KOs2O6 (potassium osmium oxide) in P-1, no. 2 by DFT-r2SCAN -> resistivity times mean free path along worst axis 72.1 ×10⁻¹⁶ Ω m²
Y6SnTe3S2 in C2/m by r²SCAN+rVV10 -> resistivity times mean free path along worst axis 41.8 ×10⁻¹⁶ Ω m²
NiInZrTe3 in P21/m by r²SCAN+rVV10 -> resistivity times mean free path along worst axis 104 ×10⁻¹⁶ Ω m²
BaSr2Ag2 intermetallic in P21/m, no. 11 by DFT-r2SCAN -> resistivity times mean free path along worst axis 34.8 ×10⁻¹⁶ Ω m²
CoNi4Pt7 in P-1 by DFT-r2SCAN -> resistivity times mean free path along worst axis 11.6 ×10⁻¹⁶ Ω m², spin polarisation of current 27 %
Sc4MgRu2Ga intermetallic in R-3m, no. 166 by DFT-r2SCAN -> resistivity times mean free path along worst axis 25.3 ×10⁻¹⁶ Ω m²
ordered Ba2SeI0.5Br0.5 in P2/m, no. 10 by r²SCAN+rVV10 -> resistivity times mean free path along worst axis 28.5 ×10⁻¹⁶ Ω m²
La3ScAu2 intermetallic in Ibam, no. 72 by DFT-r2SCAN -> resistivity times mean free path along worst axis 27.1 ×10⁻¹⁶ Ω m²